PtCo3W2Ti2Si8 (space group C2/m, #12); DFT-r2SCAN; mean separation ⟨d⟩ between platinum and its 6 closest neighbors 2.498 angstrom; mean separation ⟨d⟩ between cobalt and its 6 closest neighbors 2.377 angstrom
SnIrPtO6 (space group Cm); r2SCAN+D3(BJ); mean separation ⟨d⟩ between platinum and its 6 closest neighbors 2.036 angstrom; mean separation ⟨d⟩ between iridium and its 6 closest neighbors 2.026 angstrom
PtPdTc2O8 (space group P-1, #2); DFT-r2SCAN; mean separation ⟨d⟩ between platinum and its 6 closest neighbors 2.032 angstrom